* indium zinc oxide (amorphous, 2 In per 1 Zn), hydroxyl's O at interstitial H (charge -1; with two electrons trapped on metals): LAK on r2SCAN geometries (remark: such values missed their lab check; a learned potential made the glass; most sites may ionize in a larger cell; some sites aren't minima in HSE06; most sites include a lasting rearrangement of the glass; most sites are probably less stable than at charge +1) size of the quadrupole coupling C_Q of ¹⁷O, mean over the 6 sites where it's bonded to 3 In 5.32 MHz, ¹⁷O C_Q magnitude (mean of the 3 sites with 1 In and 1 Zn neighbors) 5.00 MHz, ¹⁷O C_Q magnitude (mean of the 9 sites with 1 In and 2 Zn neighbors) 6.05 MHz
* indium gallium oxide (amorphous, 1 In per 1 Ga), hydroxyl's O at interstitial H (charge +1): r2SCAN (remark: such values missed their lab check; a learned potential made the glass; some sites include a lasting rearrangement of the glass) mean magnitude of the ¹⁷O quadrupolar coupling constant C_Q over 32 sites 5.51 MHz, ¹⁷O C_Q magnitude (min of 32 sites) 1.91 MHz, largest absolute ¹⁷O quadrupole coupling constant C_Q among 32 sites 6.88 MHz, site-to-site variation in the absolute ¹⁷O quadrupole coupling constant C_Q (1σ, 32 sites) 1.16 MHz, size of the quadrupole coupling C_Q of ¹⁷O, mean over the 5 sites where it's bonded to 2 In 5.80 MHz, ¹⁷O C_Q magnitude (mean of the 9 sites with 2 In and 1 Ga neighbors) 5.02 MHz
* a-In–Ga–Zn–O with cation ratio In:Ga:Zn = 3:1:1, hydroxyl's O at interstitial H (charge -1; with two electrons trapped on metals): r2SCAN (remark: such values missed their lab check; a learned potential made the glass; most sites may ionize in a larger cell; some sites aren't minima in HSE06; most sites include a lasting rearrangement of the glass; most sites are probably less stable than at charge +1) ¹⁷O C_Q magnitude (mean of the 4 sites with 1 In and 2 Zn neighbors) 4.22 MHz
* a-InGaZnO4 (low density, 4.75 g/cc), hydroxyl's O at interstitial H (charge -1; with two electrons trapped on metals): LAK on r2SCAN geometries (remark: such values missed their lab check; a learned potential made the glass; some sites may ionize in a larger cell; some sites aren't minima in HSE06; some sites include a lasting rearrangement of the glass; most sites are probably less stable than at charge +1) mean magnitude of the ¹⁷O quadrupolar coupling constant C_Q over 34 sites 6.25 MHz, ¹⁷O C_Q magnitude (min of 34 sites) 4.38 MHz, largest absolute ¹⁷O quadrupole coupling constant C_Q among 34 sites 7.91 MHz, site-to-site variation in the absolute ¹⁷O quadrupole coupling constant C_Q (1σ, 34 sites) 0.83 MHz